Computed values

1. BaSr5SSe3Te2 (Cm): AM05 (remark: doubtful: it includes the strain energy of another functional's geometry) E_mix (ref. Ba6SSe3Te2 and Sr6SSe3Te2, both C2/m) 0.800 meV per atom